- Mo (Im-3m), step along [0-11] (that of faces tilted towards (100)) on the (211) surface, unreconstructed, one layer high, from the vicinal (833) surface with terraces 9.9 Å wide, mean over the Mo atoms with 12 neighbours within 3.25 Å: DFT (PBEsol) displacement Δz from the ideal bulk site along the outward normal of the vicinal surface 0.03 Å, mean bond strain with respect to the bulk crystal -0.9 %, centre of gravity of the occupied d states referenced to the Fermi energy -2.58 eV
- TiN (Fm-3m), open step along [11-2] on the N-ended (111) surface, unreconstructed, one layer high, from the vicinal (375) surface with terraces 7.4 Å wide, lowest-energy edge termination in PBEsol at midway chemical potentials, whose least coordinated atom is N with 3 neighbours, with 1 fewer N atom per period than the crystal and its terraces would have, for the N atom with 4 neighbours within 2.53 Å: DFT (PBEsol) displacement Δz from the ideal bulk site along the outward normal of the vicinal surface -0.10 Å, mean bond strain with respect to the bulk crystal -3.9 %
- iridium (Ir) (Fm-3m), open [11-2] step on the (111) surface, average over 9-fold coordinated Ir atoms (neighbors within 3.25 Å) on the stepped (465) surface with 13.6 Å wide terraces and unreconstructed single-layer steps: DFT (PBEsol) displacement Δz from the ideal bulk site along the outward normal of the vicinal surface -0.06 Å, mean bond strain with respect to the bulk crystal -0.8 %, centre of gravity of the occupied d states referenced to the Fermi energy -3.19 eV
- tungsten disilicide (WSi<sub>2</sub>), step running along the [1-10] direction on the (110) facet, C11b structure, unreconstructed, one layer high, from the vicinal (1 1 -1) surface with terraces 7.8 Å wide, third lowest-energy edge termination in PBEsol at midway chemical potentials, whose least coordinated atom is W with 5 neighbours, with 1 fewer Si atom per period than the crystal and its terraces would have, for the W atom with 9 neighbours within 3.13 Å: DFT (PBEsol) displacement Δz from the ideal bulk site along the outward normal of the vicinal surface -0.04 Å, mean bond strain with respect to the bulk crystal -0.1 %, centre of gravity of the occupied d states referenced to the Fermi energy -2.67 eV
- BaF2 (Fm-3m), (111) surface, fluorite-type structure, 17.9 Å slab, relaxed in the 1×1 cell, cut between atomic planes 1.79 Å apart, with F outermost on both sides, for the Ba atom 0.80 Å below the outermost atom: DFT (r2SCAN) outward displacement from the ideal bulk position -0.02 Å, in-plane shift Δr<sub>∥</sub> from the bulk lattice site 0.00 Å, Bader effective charge Q 1.72 e, nearest Ba–F separation 2.651 Å
- Cu (Fm-3m), A step (close-packed, with a square microfacet) on the (111) surface, unreconstructed, one layer high, from the vicinal (223) surface with terraces 10.2 Å wide, for the Cu atom with 10 neighbours within 3.03 Å: DFT (PBEsol) displacement Δz from the ideal bulk site along the outward normal of the vicinal surface 0.05 Å, mean bond strain with respect to the bulk crystal 0.2 %, centre of gravity of the occupied d states referenced to the Fermi energy -2.65 eV
- nickel disilicide (NiSi<sub>2</sub>), close-packed B-type step (triangular microfacet) on the (111) surface, fluorite structure, unreconstructed, terrace ending in a whole Si-Ni-Si layer, one layer high, from the vicinal (553) surface with terraces 14.3 Å wide, third lowest-energy edge termination in PBEsol at midway chemical potentials, whose least coordinated atom is Si with 4 neighbours, with 1 more Si atom per period than the crystal and its terraces would have, mean over the Si atoms with 7 neighbours within 2.80 Å: DFT (PBEsol) displacement Δz from the ideal bulk site along the outward normal of the vicinal surface 0.01 Å, mean bond strain with respect to the bulk crystal -0.8 %
- ruthenium aluminide (RuAl) (Pm-3m), (3 1 0)-oriented surface, Al site 0.05 Å under the highest surface atom, optimized 1×1 slab, 16.0 Å thick, cut between layers with spacing d = 0.94 Å, Ru + Al termination at both top and bottom: DFT (r2SCAN) (remark: r2SCAN probably overstates the clean faces' magnetism) outward displacement from the ideal bulk position -0.19 Å, in-plane shift Δr<sub>∥</sub> from the bulk lattice site 0.23 Å, Bader effective charge Q 1.50 e, nearest Al–Ru separation 2.464 Å, atomic magnetic moment 0.01 μB
- indium (In) (I4/mmm), (1 0 0)-oriented surface, body-centred tetragonal structure, 16.1 Å slab, relaxed in the 1×1 cell, cut between atomic planes 1.61 Å apart, for the In atom 1.44 Å below the outermost atom: DFT (r2SCAN) (remark: in r2SCAN the structure is unstable, or nearly so, even before it's strained) outward displacement from the ideal bulk position 0.00 Å, in-plane shift Δr<sub>∥</sub> from the bulk lattice site 0.00 Å, Bader effective charge Q -0.01 e, closest In–In separation 3.227 Å
- ruthenium metal (Ru) (P6<sub>3</sub>/mmc), (10-11)-oriented surface, slab thickness 16.4 Å, relaxed 1×1 surface cell, interlayer spacing at the cut 1.71 Å, Ru at a depth of 1.93 Å from the outermost atom: DFT (r2SCAN) outward displacement from the ideal bulk position 0.01 Å, in-plane shift Δr<sub>∥</sub> from the bulk lattice site 0.01 Å, Bader effective charge Q 0.04 e, closest Ru–Ru separation 2.614 Å
- scandium trialuminide (Al<sub>3</sub>Sc), close-packed ledge of type A, with a fourfold microfacet, on (111)-oriented surfaces, L12 structure, unreconstructed, one layer high, from the vicinal (112) surface with terraces 6.7 Å wide, second lowest-energy edge termination in PBEsol at midway chemical potentials, whose least coordinated atom is Al with 7 neighbours, with 0.33 fewer Sc atoms per period than the crystal and its terraces would have, mean over the Al atoms with 7 neighbours within 3.46 Å: DFT (PBEsol) displacement Δz from the ideal bulk site along the outward normal of the vicinal surface -0.09 Å, mean bond strain with respect to the bulk crystal -1.4 %
- cobalt (Co) (P6<sub>3</sub>/mmc), open [1-100] step on the (0001) surface, stepped (11-24) face without reconstruction, monolayer steps, 2.5 Å terrace width, two alternating steps averaged, mean of the 9-coordinate Co atoms counting bonds up to 2.92 Å: DFT (PBEsol) displacement Δz from the ideal bulk site along the outward normal of the vicinal surface -0.01 Å, mean bond strain with respect to the bulk crystal -0.9 %, centre of gravity of the occupied d states referenced to the Fermi energy -2.07 eV, atomic magnetic moment 1.69 μB
- NiAl (Pm-3m), step along [011] on the Al-ended (100) surface, unreconstructed, one layer high, from the vicinal (3 -1 1) surface with terraces 6.1 Å wide, lowest-energy edge termination in PBEsol at midway chemical potentials, whose least coordinated atom is Al with 7 neighbours, with 1 fewer Al atom per period than the crystal and its terraces would have, for the Al atom with 12 neighbours within 2.98 Å: DFT (PBEsol) displacement Δz from the ideal bulk site along the outward normal of the vicinal surface 0.12 Å, mean bond strain with respect to the bulk crystal 0.4 %
- rhodium aluminide (RhAl) (Pm-3m), (1 0 0)-oriented surface, Rh atom 1.42 Å below the topmost atom on the Al-terminated face of a relaxed 17.9 Å thick (1×1) slab, opposite face Rh-terminated, cleaved between planes 1.49 Å apart: DFT (r2SCAN) (remark: r2SCAN probably overstates the clean faces' magnetism) outward displacement from the ideal bulk position 0.07 Å, in-plane shift Δr<sub>∥</sub> from the bulk lattice site 0.00 Å, Bader effective charge Q -2.34 e, nearest Rh–Al separation 2.541 Å, atomic magnetic moment 0.26 μB
- indium(III) arsenide (InAs) (F-43m), (1 1 0)-oriented surface, As site 2.44 Å under the highest surface atom, optimized 1×1 slab, 19.4 Å thick, cut between layers with spacing d = 2.16 Å, In + As termination at both top and bottom: DFT (r2SCAN) outward displacement from the ideal bulk position -0.03 Å, in-plane shift Δr<sub>∥</sub> from the bulk lattice site 0.01 Å, Bader effective charge Q -0.82 e, nearest As–In separation 2.609 Å
- metallic lead (Pb) (Fm-3m), close-packed B-type step (triangular microfacet) on the (111) surface, average over 9-fold coordinated Pb atoms (neighbors within 4.18 Å) on the stepped (332) surface with 16.1 Å wide terraces and unreconstructed single-layer steps: DFT (PBEsol) displacement Δz from the ideal bulk site along the outward normal of the vicinal surface -0.06 Å, mean bond strain with respect to the bulk crystal -1.2 %